Simulation summary

Compound	System	Method	Remark	Result
amorphous Ga-Zn oxide (Ga:Zn = 2:1)	O atom (bonded to 1 Ga and 3 Zn; 3.07 Å from the defect) at an O vacancy holding two H (charge +2; as one H on metal and a hydroxyl; the missing O was bonded to 2 Ga and 2 Zn; nearest metals Ga at 1.7 Å, Ga at 2.3 Å, Zn at 2.4 Å, Zn at 2.5 Å and Ga at 3.5 Å)	LAK on r²SCAN geometries	such values missed their lab check; a learned potential made the glass	electric quadrupole coupling constant C_Q of the O-17 nucleus -1.81 MHz
bare amorphous InGaZnO4	band of the antisymmetric C-H stretch of CH3 bonded to Al (4 modes per cell) at the reacting site before the step AlMe2* → AlMe* + Me* (earlier: AlMe3 monomer dissociates at its bond to Me), 1.2 nm² cell	rev-vdW-DF2	not checked against measurements; one small patch, and a learned potential made the glass	infrared band strength per cell for out-of-plane polarisation 12 km/mol